First-principles data

InNbTeO5(TeO3) (Pca21) was studied in DFT (r2SCAN), where its formation enthalpy equals -1.79 eV per atom.